Ge2H12B2N2 in P21/c was studied in SCAN (remark: doubtful), where its hole eff. mass (directional harmonic avg.) equals 2.147 m_0.

MgBi2O4 in C2/m (at 4.5 GPa) was studied in r2SCAN, where its hole eff. mass (directional harmonic avg.) equals 0.874 m_0.

Cs2NbO3F in #107 was studied in BLYP, where its hole eff. mass (directional harmonic avg.) equals 1.734 m_0.

Within PBEsol, scheelite calcium tungstate (ε_biax = +3% in the (100) plane) (remark: doubtful) is found to have a hole eff. mass (directional harmonic avg.) of 2.031 m_0.

Ca2Cu2ZnO2S2 in I4/mmm (+3% biaxial strain in the (100) plane) was studied in PBEsol, where its hole eff. mass (directional harmonic avg.) equals 0.700 m_0, its ΔE vs. the undeformed cell equals 11.93 meV/atom and its avg. in-plane stress (+ = tension) equals 4.394 GPa.

Within rev-vdW-DF2, Na2HgSnSSe3 in #8 (remark: doubtful) is found to have a hole eff. mass (directional harmonic avg.) of 1.017 m_0.

Within PBEsol, Au2SnS2Se in #36 is found to have a hole eff. mass (directional harmonic avg.) of 0.996 m_0, a G_H of 6.86 GPa, a Hill Young's modulus E_H of 17.91 GPa, a Poisson's ratio ν_H in the Hill approximation of 0.306 and a polycrystalline longitudinal sound velocity of 1.862 km/s.

Within PBEsol, BiInO3 in P2/m (remark: doubtful) is found to have a hole eff. mass (directional harmonic avg.) of 1.153 m_0.

ordered Cd0.2Hg0.2Zn0.6Te in #160 was studied in r2SCAN, where its hole eff. mass (directional harmonic avg.) equals 0.197 m_0.

Pb4H6Cl10Si4 in #2 was studied in r2SCAN+D3(BJ) (remark: doubtful), where its hole eff. mass (directional harmonic avg.) equals 5.082 m_0.

ordered AlP0.75As0.25 in #160 (in the unit cell of Ga4P3As) was studied in LDA, where its hole eff. mass (directional harmonic avg.) equals 0.341 m_0.

SrNiCl6 in #148 was studied in r2SCAN (remark: doubtful: two programs disagree under PBEsol), where its hole eff. mass (directional harmonic avg.) equals 3.377 m_0.

palmierite-type Ba3Nb2O8 in #166 was studied in r2SCAN, where its hole eff. mass (directional harmonic avg.) equals 1.711 m_0.

ordered W0.75Mo0.25O3 in #47 (ε_biax = -1.6% in the (010) plane) was studied in PBEsol (remark: doubtful), where its hole eff. mass (directional harmonic avg.) equals 1.668 m_0.

Within LAK, ordered Cd2Sn0.5Si0.5O4 in #10 is found to have a hole eff. mass (directional harmonic avg.) of 5.859 m_0.

Within r2SCAN, ZnSiO3 in R32 (-1.5% biaxial strain in the (0001) plane, other dimensions held) (remark: doubtful) is found to have a hole eff. mass (directional harmonic avg.) of 1.274 m_0.